Computed values

Within HSE, scandium on the lanthanum site in a sheet of ILaTl (site fraction 1/8) (remark: doubtful) is found to have an electron affinity of 3.64 eV.
A (100) slab of CoMn2Ni (space group I-4m2) (3.5-Å-thick slab) was studied in PET-OMat-S (machine-learned potential), where its surface formation energy equals 2.03 J/m^2.
Within GGA-PBEsol, AgSbSe3Sr (space group P2_1/m) is found to have an average distance between Sr and its 10 nearest neighbours of 3.296 angstrom.
MgHfZn (space group P4/nmm) was studied in r²SCAN, where its average DOS within approximately ±0.2 eV of the Fermi level equals 0.467 states/eV per atom.
A neutral tin-on-titanium antisite defect (site 2 of 2) in N2SiSnTi4 (space group P-6m2) (32 atoms per supercell, pure elements as reference) was studied in PET-OMat-S (machine-learned potential), where its ΔEf equals 5.04 eV.
The (10-10) surface of In3P2As (space group P63mc) (10.9 Å film) was studied in r²SCAN, where its surface formation energy equals 0.58 J/m^2.
PtTaTe5 (space group Cmcm) was studied in rev-vdW-DF2, where its average DOS within approximately ±0.4 eV of the Fermi level equals 0.304 states/eV per atom.
Within GAM, arsenic on the selenium site in S2SeTeZn4 (space group I-4) (site fraction 1/5) is found to have a M_tot per cell of 0.997 μ_B and a maximum local spin moment of 0.227 μ_B.
C4OZr5 (space group C2/m) was studied in r²SCAN, where its lattice constant a equals 5.759 angstrom, its lattice constant b equals 3.324 angstrom and its length of lattice vector c equals 13.66 angstrom.
Within HSE, a (100) slab of AuNa3O2 (space group P4_2/mnm) (9.7-Å-thick slab) is found to have a surface formation energy of 0.54 J/m^2.
A (11-20) slab of AlCaPtSr (space group R3m) (10.8-Å-thick slab) was studied in DFT-LDA, where its average DOS within approximately ±0.2 eV of the Fermi level equals 0.766 states/eV per atom.
The (100) surface of K2HOBr (space group P21/m) (19.0 Å film) was studied in LAK (remark: doubtful: it includes the strain energy of another functional's geometry), where its surface formation energy equals 0.26 J/m^2.
Within HSE, gold on the magnesium site in BeMgP4Si2 (space group I-4) (site fraction 1/4) is found to have a theoretical largest Eg near the Fermi energy of 1.475 eV and a theoretical occupied-unoccupied gap of 0.000 eV.
A (010) slab of BaO6V2 (space group C2/m) (3.7-Å-thick slab) was studied in GGA-PBEsol, where its VBM depth below vacuum equals 6.92 eV.
Ti2TaMo2 (space group R-3m) was studied in EAM (force field), where its mean atomic volume equals 16.9 A^3/atom.
Rhenium on the gallium site in zinc-blende GaP (site fraction 1/16) was studied in HSE (remark: doubtful: it includes the strain energy of another functional's geometry), where its substitutional energy equals 2.56 eV.
Y6AsSe5 (space group C2/m) was studied in GGA-PBEsol, where its average DOS within approximately ±0.4 eV of the Fermi level equals 0.447 states/eV per atom.
A (110) film of SrCd2 (about 11 Å thick, with Mg for the outermost Cd) was studied in GGA-PBEsol, where its mean nearest-neighbour distance equals 3.056 angstrom, its separation of the outermost nuclei along the surface normal equals 9.873 angstrom and its first-neighbor distance from a substitutional site to the film's host atoms equals 2.900 angstrom.
A neutral Te vacancy (site 1 of 2) in Y8Bi3SbTe4 (space group R-3m) (32-atom cell) was studied in SOGGA11, where its average DOS within approximately ±0.4 eV of the Fermi level equals 0.435 states/eV per atom.
Ta3VPt4 (space group Fmm2) was studied in GGA-PBEsol, where its formation enthalpy equals -0.63 eV/atom.
Within HSEsol+SOC, a (10-10) slab of AuBi2Ni (space group P-3m1) (11.3-Å-thick slab) (remark: doubtful: it includes the strain energy of another functional's geometry) is found to have a surface formation energy of 0.61 J/m^2.
RhTiZn (space group P-3m1) was studied in GGA-PBEsol, where its formation enthalpy equals -0.59 eV/atom.
Nickel on the gold site (4-fold site) in Au2BaGaSi (space group Cmme) (site fraction 1/12) was studied in r²SCAN, where its substitutional energy equals 0.36 eV.
Mg3Zn3S4Se2 (space group P3m1) was studied in r²SCAN, where its lattice constant a equals 3.972 angstrom and its length of lattice vector c equals 19.52 angstrom.
P substituting for S (site 2 of 2) in KHS (space group Pmc21) (1 in 8) was studied in GGA-PBEsol, where its lattice constant a equals 8.382 angstrom, its lattice constant b equals 4.608 angstrom, its length of lattice vector c equals 9.547 angstrom, its average nearest-neighbor distance at the doped site equals 1.449 angstrom and its change in average atomic volume equals 1.925 %.
Within HSE, a (101) slab of AgGa5Mg4 (space group P4/mmm) (11.9-Å-thick slab) is found to have an average DOS within approximately ±0.2 eV of the Fermi level of 0.263 states/eV per atom.
A neutral I-on-Li antisite in LiNi2IO6 (space group R3) (40-atom cell) was studied in LDA+U (remark: doubtful), where its M_tot per cell equals 2 μ_B.
Au2Sn3 (space group R-3c) was studied in r²SCAN, where its average DOS within approximately ±0.2 eV of the Fermi level equals 0.402 states/eV per atom.
Antimony on the bismuth site in trirutile-type Bi2MgO6 (site fraction 1/8) was studied in r²SCAN, where its substitutional energy equals -2.42 eV.
A (001) slab of Ag4Cu (space group C2/m) (11.4-Å-thick slab) was studied in BEEF-vdW, where its average DOS within approximately ±0.2 eV of the Fermi level equals 0.299 states/eV per atom.
Within PET-OMat-S (machine-learned potential), a (10-10) slab of SeSiY2 (space group R-3m) (3.5-Å-thick slab) is found to have a surface formation energy of 1.22 J/m^2.
Within HISS, a 2D sheet of AsGeSe (space group C2/m) (5-layer slab) is found to have a theoretical band gap Eg of 1.42 eV.